Calculated properties

Calculations on an isolated slab with 16 metal-atom layers built from bulk ferroelectric Pca21 Hf0.5Zr0.5O2 in the (101) orientation (bare faces, alternately stacked Hf and Zr planes, polar direction parallel to c) with r2SCAN+rVV10 (remark: not checked against measurements; it may have no barrier to the lower form; only metastable) yield a bulk-normalized polar displacement at the slab center (component along the bulk polarization) of 60 %, an in-plane polar displacement of cations relative to anions at the film centre (magnitude) of 0.174 angstrom and a mid-film polar displacement δz (cations relative to anions, z toward the positive face) of 0.067 angstrom. Calculations on an isolated slab with 5 metal-atom layers built from bulk ferroelectric Pca21 ZrO2 in the (111) orientation (polarization axis c, +1.5% applied biaxial strain, adsorbate-free) with r2SCAN+rVV10 (remark: not checked against measurements) yield a bulk-normalized polar displacement at the slab center (component along the bulk polarization) of 74 %, an in-plane polar displacement of cations relative to anions at the film centre (magnitude) of 0.204 angstrom and a mid-film polar displacement δz (cations relative to anions, z toward the positive face) of 0.059 angstrom. With r2SCAN+rVV10, we obtain for a free-standing (101) film of 8 cation layers cut from polar orthorhombic (Pca21) HfO2 (polar axis c, at +1.5% biaxial strain, with 1 × (OH⁻ added on the positive face and H⁺ added on the negative face) per 37 Å² cell) (remark: not checked against measurements) a bulk-normalized polar displacement at the slab center (component along the bulk polarization) of 102 %, an in-plane polar displacement of cations relative to anions at the film centre (magnitude) of 0.189 angstrom and a mid-film polar displacement δz (cations relative to anions, z toward the positive face) of 0.210 angstrom.